HSE06+D3 gives orthorhombic CsAgCl₂ a heat of formation of -1.46 eV/atom.
r2SCAN+rVV10 gives rubidium chromium tin selenide (RbCrSnSe₄) (Pm) a heat of formation of -0.87 eV/atom.
DFT-r2SCAN predicts that Pr₂O₂Se (P3̄m1) has a heat of formation of -3.26 eV/atom.
DFT-r2SCAN predicts that LiTiNb2In2 (P4/mmm) has a heat of formation of -0.10 eV/atom.
DFT-r2SCAN predicts that Ti3N2H (R3m) has a heat of formation of -1.51 eV/atom.
r2SCAN+rVV10 predicts that rubidium gold oxide (Rb₃AuO) (P6₃/mmc) has a heat of formation of -0.76 eV/atom.
DFT-r2SCAN predicts that nickel copper beryllium silicide (Ni₇Cu₂Be₃Si₂) (R3̄m) has a heat of formation of -0.34 eV/atom.
vdW-DF3-opt2 predicts that LiW₂N₄H₃ (P3m1) has a heat of formation of -0.63 eV/atom.
r2SCAN+rVV10 gives lithium niobium tungsten oxide (LiNbWO₆) (R3) a heat of formation of -2.60 eV/atom.
HSE06+D3 predicts that CaCuTeI (P3̄m1) has a heat of formation of -1.18 eV/atom.
DFT-PBE predicts that the Ti-Tc-Ag compound Ti₂TcAg (P4/mmm) has a heat of formation of -0.27 eV/atom.
DFT-PBEsol predicts that barium zirconium chloride (BaZrCl₆) (R3̄) has a heat of formation of -2.14 eV/atom.
r2SCAN+rVV10 predicts that mercury niobium sulfide (HgNbS₂) (P6̄m2) has a heat of formation of -0.91 eV/atom.
DFT-r2SCAN predicts that CoAlSi (P4/nmm) has a heat of formation of -0.31 eV/atom.
r2SCAN+rVV10 gives the Ti-Mo-Cd compound Ti₂MoCd (Fm3̄m) a heat of formation of -0.01 eV/atom.
DFT-r2SCAN predicts that rubidium lanthanum telluride (RbLa₃Te₄) (R3̄m) has a heat of formation of -1.79 eV/atom.
r2SCAN+rVV10 predicts that calcium actinium telluride (CaAc₂Te₇) (Cmmm) has a heat of formation of -1.36 eV/atom.
r2SCAN+rVV10 gives lithium titanium selenide (Li₂TiSe₃) (C2/m) a heat of formation of -1.37 eV/atom.
DFT-r2SCAN predicts that samarium copper germanide (SmCuGe) (P6₃/mmc) has a heat of formation of -0.76 eV/atom.
In experiments on Ag2WO4 (phase not stated), the formation enthalpy is -221.2 kcal/mol (298 K). DFT-r2SCAN predicts that silver tungsten oxide (Ag₂WO₄) (P1) has a heat of formation of -1.38 eV/atom.
r2SCAN+rVV10 predicts that Cs₂PoBr₆ (Fm3̄m) has a heat of formation of -1.33 eV/atom.
r2SCAN+rVV10 gives MgSc2Te4 (Fd-3m) a heat of formation of -1.32 eV/atom.
DFT-r2SCAN predicts that the Mn-Cu-In-Al compound Mn₂Cu₄InAl (R3̄m) has a heat of formation of -0.13 eV/atom.
DFT-r2SCAN predicts that ThP2 (Pnma) has a heat of formation of -1.24 eV/atom.
DFT-r2SCAN gives scandium hafnium silicide (ScHf₂Si₂) (P4/mbm) a heat of formation of -0.78 eV/atom.
DFT-r2SCAN gives the Sc-Rh-Zn compound ScRh₂Zn₃ (P3̄m1) a heat of formation of -0.52 eV/atom.
DFT-r2SCAN gives the Ca-Zn-Al compound CaZnAl₂ (Cmcm) a heat of formation of -0.27 eV/atom.
r2SCAN+rVV10 predicts that the Re-Cu-Al compound ReCu₃Al₂ (P4/nmm) has a heat of formation of -0.24 eV/atom.
DFT-r2SCAN predicts that the Pd-Cu-Zn compound Pd₂CuZn (Fm3̄m) has a heat of formation of -0.42 eV/atom.
r2SCAN+rVV10 predicts that ordered AlSb₀.₅P₀.₅ (I4̄2d) has a heat of formation of -0.45 eV/atom.
r2SCAN+rVV10 gives potassium gold antimonide (K₂AuSb) (P6₃/mmc) a heat of formation of -0.47 eV/atom.
DFT-PBEsol predicts that YRuSn2 (Cmcm) has a heat of formation of -0.56 eV/atom.